DFT results

According to r2SCAN, Mo at an W site in a-W₄N (sample mean, one value per site) (remark: a learned potential made the glass) has a Bader partial charge of molybdenum of 0.28 e, a V_Bader(Mo) of 15.1 Å3, a μ(Mo) of 0.0 μ_B and a nearest-neighbor distance of Mo of 2.37 Å.
At the PBEsol level, Bi on Ga's site in zinc-blende GaAs in F-43m (neutral) (remark: from a small supercell, whose images affect the defect strongly) shows a separation between the bismuth atom and each of its 4 nearest arsenic atoms of 2.77 Å and a k_stretch(Bi–As) for the 4 nearest As atoms of 5.6 eV/Å².
At the HSE06-D3(BJ)//r2SCAN+rVV10 level, the reaction [CHO2]* + Ru(EtCp)2 → EtCp* + [CHO2]Ru(EtCp) (Ru(EtCp)2 = bis(ethylcyclopentadienyl)ruthenium) at a full inhibitor layer of HCOOH (bound by HCOOH + OH* → CHO2* + H2O; 1.4 per nm²), less one molecule per cell, on methylated amorphous SiO2 (a model of SiOCH), with 2.8 Si-CH3 and 1.4 OH per nm² (1.45 nm² cell) (remark: not checked against measurements; from a constrained structure, not a true saddle; one patch of a glass that a learned potential made; the slab may have a lower form) shows a transition-state energy referenced to the reactants at infinite separation of 3.02 eV and an activation barrier from the adsorbed state of 3.78 eV.
At the ωB97M-V with measured sublimation enthalpies level, the reaction Rh(EtCp)(cod)(g) + 81/2 O3(g) → Rh(s) + 15 CO2(g) + 81/2 O2(g) + 21/2 H2O(g) (cod: 1,5-cyclooctadiene) (remark: this method missed its lab check) shows an enthalpy of reaction at 298 K of -164.14 eV.
According to CCSD(T)//ωB97X-D3(BJ), gaseous ZrMe3 (name: trimethylzirconium) (remark: not checked against measurements) has a vertical IP of 6.56 eV, an ionization energy (adiabatic) of 6.34 eV, a vertical electron affinity (VEA) of 0.54 eV, an electron affinity (adiabatic) of 0.68 eV and an E(neutral) − E(anion) at the anion's equilibrium geometry of 0.67 eV.
At the PBE0-D3(BJ)//ωB97X-D3(BJ) level, the gas-phase dissociative electron attachment e⁻ + SiEt2Cl → SiEtCl⁻ + C2H5 (remark: not checked against measurements) shows a thermochemical threshold E_th(0 K) of 1.35 eV.
At the LAK on r2SCAN geometries level, a Zn atom (with a share of the trapped electrons; neighbours O at 2.01, 2.14 and 2.16 Å; nearest metal In at 2.66 Å; 2.72 Å from the defect) at interstitial H (charge -1; as a hydroxyl; nearest metals Zn at 2.5 Å, In at 2.6 Å, Ga at 2.6 Å, Zn at 2.6 Å and Zn at 2.7 Å) in amorphous phase of In-Ga-Zn-O with 2:1:2 cation stoichiometry (remark: such values missed their lab check; a learned potential made the glass; it may ionize in a larger cell; metals trap two of the electrons, and in HSE06 such forms are almost never as stable as charge +1) shows a ⁶⁷Zn quadrupolar coupling constant C_Q of -12.3 MHz and an electric-field-gradient (EFG) asymmetry η of 0.54.
At the transition-state theory on rev-vdW-DF2//r2SCAN+rVV10 level, RuO4 adsorbed on a full inhibitor layer of butylamine (bound by BuNH2 → C4H11N*; 1.7 per nm²), less one molecule per cell, on amorphous Si₃N₄ with surface densities of 4.3 NH₂ and 4.3 NH per nm² (lateral cell area 1.16 nm², under 10 Pa of gas) (remark: not checked against measurements; a better pose may have been missed; one patch of a glass that a learned potential made; the adsorbed precursor is ionized, so this holds only at about one per cell; the slab has a lower form; with estimated vibrations) shows a log10 of the equilibrium site occupancy (fraction of sites) by the intact molecule at 250 °C, neglecting reactions of -4.1.
According to PBEsol on HSE06 geometries, an O vacancy (charge +2; 3.6 Å into the amorphous Al2O3 from the interface at the Ga face (0001) of GaN; nearest its centre are O at 2.1 Å, Al at 2.1 Å and Al at 2.1 Å) in a stack of Al₂O₃-covered GaN(0001) (remark: atoms' shifts narrowly missed their lab check; one small model of the interface; the glass has partly ordered; includes a wider rearrangement of the stack) has an initial-state O 1s binding energy shift due to the defect, for a single atom 2.1 Å from the defect centre of 1.33 eV, an initial-state contribution to the defect-induced Al 2p binding-energy shift ΔE_B of an individual atom 2.1 Å from the defect center (algebraically lower of 2 distinct shifts at that distance) of 0.65 eV, a defect-induced initial-state Al 2p binding-energy shift for one atom 2.1 Å from the defect center (higher-valued of 2 site types at that distance) of 1.18 eV, an initial-state contribution to the defect-induced O 1s binding-energy shift ΔE_B of an individual atom 2.3 Å from the defect center (algebraically lower of 2 distinct shifts at that distance) of 0.80 eV, a defect-induced initial-state O 1s binding-energy shift for one atom 2.3 Å from the defect center (higher-valued of 2 site types at that distance) of 1.07 eV and an initial-state O 1s binding energy shift due to the defect, for a single atom 2.5 Å from the defect centre of 0.53 eV.
At the r2SCAN level, Ti on Zr's site in monoclinic ZrO2 in P21/c (remark: this charge state isn't settled) shows a net atomic charge of Ti from Bader analysis, defect charge state +2 of 2.34 e.
According to HSE06, the N dopant at the O site of amorphous In-Ga-O with cation ratio In:Ga = 1:1 (site: O, original coordination: 2 Ga (1.84, 1.84 Å) + 1 In (2.18 Å), Fermi level: CBM, reference states: ½N₂ and ½O₂) (remark: a learned potential made the glass; not checked against measurements, and a related check on crystals missed; one site in one model) has a formation energy at charge -1 of 4.16 eV.
At the B2GP-PLYP-D3(BJ)//ωB97X-D3(BJ) level, the gas-phase ion-pair formation e⁻ + SnMe(NMe2)2 → SnMe(NMe2)⁺ + NMe2⁻ + e⁻ (remark: not checked against measurements) shows a thermochemical threshold E_th(0 K) of 8.07 eV.
At the r2SCAN level, an In atom (bonded to 6 O; 3.40 Å from the defect) at interstitial H (charge -1; as a hydroxyl; nearest metals Zn at 2.3 Å, Ga at 2.3 Å, In at 2.6 Å, Ga at 2.7 Å and Ga at 3.2 Å) in amorphous InGaZnO₄ (a-InGaZnO₄) (remark: such values missed their lab check, which had only other elements; a learned potential made the glass; it may ionize in a larger cell; metals trap two of the electrons, and in HSE06 such forms are almost never as stable as charge +1; includes a lasting rearrangement of the glass) shows a ¹¹⁵In NQCC (C_Q) of 243 MHz and an electric-field-gradient (EFG) asymmetry η of 0.76.
At the ωB97M-V//ωB97X-D3(BJ) level, the ionizing collision of an electron with a free PH₂ molecule producing PH + H⁺ + 2e (remark: not checked against measurements) shows a thermochemical threshold E_th(0 K) of 16.76 eV.
At the PBEsol level, wurtzite AlN with Ca on 16.7% of the cation sites and Hf on 16.7% of the cation sites ((0001) film at +1% biaxial strain, one quasi-random Al32Ca8Hf8N48 cell) (remark: not checked against measurements) shows a lattice parameter a of 3.336 Å and a c lattice parameter of 5.077 Å.
At the ωB97M-V//r2SCAN+rVV10 level, the reaction GeH4(g) + Cl* → GeH3* + HCl(g) (exchange with a surface group; the two bonds swap partners) at a surface Ge atom next to Ge on Cl-covered Si(001)-2×1 (cell cross-section 2.36 nm² parallel to the surface) (remark: not checked against measurements; includes a rearrangement after desorption) shows a desorption energy of the gaseous product of -0.09 eV.
According to PBEsol, cubic MgCu₄In in F4̄3m (remark: not checked against measurements) has a square of the Drude plasma energy, (ħω_p)² of 45.6 eV².
According to CCSD(T)//ωB97X-D3(BJ), the gas-phase dissociation BF(OH) → B(OH) + F (remark: not checked against measurements) has a D_0 of 4.98 eV.
At the PBE0-D3(BJ) level, the gas-phase reaction TaH5 + NH3 → TaH4(NH2) + H2 (remark: not checked against measurements) shows an enthalpy change of the reaction at 298 K of -141.4 kJ/mol and a reaction entropy at 298 K and 1 bar of -25 J/(mol K).
At the rev-vdW-DF2 level, the reaction OH* → H* + O* on Ru(0001) precovered with 7.9 O per nm² (1.02 nm² cell) (remark: this method missed its lab check on clean surfaces' barriers) shows a barrier height from the adsorbed reactant to the transition state of 1.28 eV, an E_TS − E(separately adsorbed products) of 1.18 eV and a ΔE_TS relative to the clean surface (gas-phase reference for both) of 0.87 eV.
According to r2SCAN+rVV10, polar orthorhombic (Pca21) Hf₀.₅Zr₀.₅O₂ with Lu on 12.5% of the cation sites and Ta on 12.5% of the cation sites (stress-free, Hf₁₂Zr₁₂Lu₄Ta₄O₆₄ SQS supercell, one configuration) has an effective coordination number of Lu of 6.7, an average bond distance of Lu to its bonded neighbors of 2.224 Å, an effective coordination number of Hf of 6.7, an average bond distance of Hf to its bonded neighbors of 2.133 Å, an effective coordination number of Zr of 6.7 and an average bond distance of Zr to its bonded neighbors of 2.144 Å.
At the HSE06 ΔSCF on r2SCAN+rVV10 geometries level, a C atom (in C5H2F6O2; bonded to O and 2 C, and to Si of the surface) of reacted hexafluoroacetylacetone (enol) (inserted into a surface Si-Si bond) on Si(100)-(2×1) with one OH and one H coadsorbed on each dimer in a non-alternating arrangement along the row (surface concentration Γ = 0.85 nm⁻²) (remark: not checked against measurements; other products may be lower) shows a C 1s binding energy shift relative to C bonded to O and 2 C in gas-phase Hhfac (heavy-atom neighbors at 1.31, 1.36 and 1.52 Å) of -3.07 eV.
At the CCSD(T)//ωB97X-D3(BJ) level, the EI fragmentation SnCl₃(OH) + e⁻ → [OH]⁺ + SnCl₃ + 2e⁻ (gas phase) (remark: not checked against measurements) shows a thermochemical threshold E_th(0 K) of 16.65 eV.
According to r2SCAN-D4 on a saddle from the learned potential OrbMol-v2, the vapor-phase conversion of Rh(CH₂CHCH₂)(CO)₂ and Zn(C₂H₅)₂ into Rh(C₂H₅)(CO)₂ and Zn(CH₂CHCH₂)(C₂H₅) by exchange of ligands (remark: not checked against measurements; DFT didn't confirm this saddle) has an E_el(TS) − ΣE_el(isolated reactants) for the singlet path of 0.2 kJ/mol.